Calculated properties

MS2 run on cubic intermetallic MoV [Pm-3m] finished: average DOS within approximately ±0.2 eV of the Fermi level = 0.687 states/eV per atom, average vF = 6.576 10⁵ m/s
HSE12 run on L12 FeCu3 [Pm-3m] (remark: not the ground state) finished: average DOS within approximately ±0.2 eV of the Fermi level = 0.699 states/eV per atom, spin polarisation of the electronic states near the Fermi level = -64.58 %, maximum local spin moment = 3.553 μ_B
rMS-RPBEl run on La3Zn2Ga [P4/mmm], +1.5% biaxial strain in the (100) plane, other dimensions held finished: average DOS within approximately ±0.2 eV of the Fermi level = 1.098 states/eV per atom
DFT (r2SCAN) run on W4Nb3 [R3m] finished: average DOS within approximately ±0.2 eV of the Fermi level = 0.502 states/eV per atom
DFT-PBEsol run on orthorhombic SnCSi [Imm2] finished: average DOS within approximately ±0.2 eV of the Fermi level = 0.210 states/eV per atom
HISS+SOC run on tetragonal intermetallic BaCaCu [I4mm] finished: average DOS within approximately ±0.2 eV of the Fermi level = 0.747 states/eV per atom, average vF = 4.176 10⁵ m/s
vdW-DF3-opt2 run on Au3Cu [I4/mmm] finished: average DOS within approximately ±0.2 eV of the Fermi level = 0.282 states/eV per atom, average vF = 11.31 10⁵ m/s
rev-vdW-DF2 run on LaPt4Al3 [R-3m], +2.25% biaxial strain in the (11-20) plane, other dimensions held finished: average DOS within approximately ±0.2 eV of the Fermi level = 0.280 states/eV per atom
hybrid DFT (HSE06) run on orthorhombic ordered Sn0.3Si0.7 [Imm2] finished: average DOS within approximately ±0.2 eV of the Fermi level = 0.046 states/eV per atom
SCAN+rVV10 run on orthorhombic Si2Ge3C [Imm2], strained +0.75% in shear between [010] and [100] finished: average DOS within approximately ±0.2 eV of the Fermi level = 0.026 states/eV per atom, elastic strain energy = 0.192 meV/atom, shearing stress = 0.459 GPa
r²SCAN-L run on AuIn2 [Fm-3m], +1% biaxial strain in the (110) plane, other dimensions held finished: average DOS within approximately ±0.2 eV of the Fermi level = 0.355 states/eV per atom, average vF = 11.62 10⁵ m/s, elastic strain energy = -0.402 meV/atom, mean in-plane normal stress in the tension-positive convention = 1.096 GPa
DFT (LDA) run on tetragonal iridium palladium nickel germanide IrPdNi2Ge2 [P4mm] finished: average DOS within approximately ±0.2 eV of the Fermi level = 0.401 states/eV per atom
DFT (r2SCAN) run on tetragonal intermetallic TaPd [P4/nmm] finished: average DOS within approximately ±0.2 eV of the Fermi level = 0.502 states/eV per atom, average vF = 4.784 10⁵ m/s, polarization-averaged intraband plasma energy = 4.940 eV, unscreened plasma energy in the basal plane = 5.447 eV, bare c-axis plasma frequency ωp,c = 3.724 eV, direction-averaged ρλ = 12.11 10⁻¹⁶ Ω m²
DFT (LDA) run on cubic magnesium nickel boride MgNi3B [Pm-3m] finished: average DOS within approximately ±0.2 eV of the Fermi level = 0.728 states/eV per atom
LAK run on tetragonal zirconium arsenide Zr2As [I4/mmm] finished: average DOS within approximately ±0.2 eV of the Fermi level = 0.568 states/eV per atom
PBEsol+SOC run on D022 VPd3 finished: average DOS within approximately ±0.2 eV of the Fermi level = 0.856 states/eV per atom, maximum local spin moment = 0.498 μ_B, maximum magnitude of the site-projected orbital moment = 0.005 μ_B
DFT (r2SCAN) run on trigonal gold tin antimonide AuSnSb [P3m1], at 3 GPa finished: average DOS within approximately ±0.2 eV of the Fermi level = 0.409 states/eV per atom, average vF = 11.86 10⁵ m/s
vdW-DF-cx run on Ag2Zn3Al [R-3m] finished: average DOS within approximately ±0.2 eV of the Fermi level = 0.268 states/eV per atom
rVV10 run on rhombohedral niobium sulfide NbS2 [R3m], cell parameters taken from NbSe2 finished: average DOS within approximately ±0.2 eV of the Fermi level = 1.136 states/eV per atom, average vF = 1.664 10⁵ m/s
r²SCAN-L run on TiRhAg2 [I4/mmm], at 4.5 GPa finished: average DOS within approximately ±0.2 eV of the Fermi level = 0.445 states/eV per atom, average vF = 3.872 10⁵ m/s
DFT (LDA) run on tetragonal intermetallic Ta3W2Co [P4/mmm] finished: average DOS within approximately ±0.2 eV of the Fermi level = 0.874 states/eV per atom
rSCAN run on hexagonal V4SiC2S [P-6m2] finished: average DOS within approximately ±0.2 eV of the Fermi level = 0.590 states/eV per atom
rVV10 run on monoclinic hafnium tin selenide HfSnSe4 [C2/m], cell parameters taken from HfSnS4 finished: average DOS within approximately ±0.2 eV of the Fermi level = 0.265 states/eV per atom
DFT (r2SCAN) run on tetragonal TaSiSb [P4/nmm] finished: average DOS within approximately ±0.2 eV of the Fermi level = 0.203 states/eV per atom, polarization-averaged intraband plasma energy = 2.473 eV, unscreened plasma energy in the basal plane = 2.527 eV, bare c-axis plasma frequency ωp,c = 2.358 eV, direction-averaged ρλ = 41.65 10⁻¹⁶ Ω m², ab-plane ρ × λ = 38.68 10⁻¹⁶ Ω m²
hybrid DFT (HSE06) run on monoclinic cobalt thallium silicide CoTlSi [P21/m] finished: average DOS within approximately ±0.2 eV of the Fermi level = 0.422 states/eV per atom
DFT (r2SCAN) run on tetragonal intermetallic InZnGa6 [P4/mmm] finished: average DOS within approximately ±0.2 eV of the Fermi level = 0.318 states/eV per atom
DFT-PBEsol run on tetragonal intermetallic Rh2IrAl3 [P4/mmm] finished: average DOS within approximately ±0.2 eV of the Fermi level = 0.277 states/eV per atom, polycrystalline shear modulus in the Voigt-Reuss-Hill approximation = 112.7 GPa, Young's modulus E in the Hill approximation = 289.5 GPa, elastic constant C11 = 353.8 GPa, elastic constant C12 = 158.7 GPa, elastic constant C13 = 160.6 GPa
HISS+SOC run on InSbTe4 [C2/m] finished: average DOS within approximately ±0.2 eV of the Fermi level = 0.463 states/eV per atom
DFT (LDA) run on orthorhombic Pt3GeSi2 [C222] finished: average DOS within approximately ±0.2 eV of the Fermi level = 0.404 states/eV per atom
DFT (r2SCAN) run on orthorhombic niobium molybdenum silicide NbMoSi [Ima2] finished: average DOS within approximately ±0.2 eV of the Fermi level = 0.765 states/eV per atom, polarization-averaged intraband plasma energy = 4.146 eV, direction-averaged ρλ = 11.07 10⁻¹⁶ Ω m²
OFR2 run on tetragonal Zr2PdNiCu2In2 [P-4m2] finished: average DOS within approximately ±0.2 eV of the Fermi level = 0.417 states/eV per atom
DFT (r2SCAN) run on hexagonal intermetallic TaWPt6 [P-6m2] finished: average DOS within approximately ±0.2 eV of the Fermi level = 0.402 states/eV per atom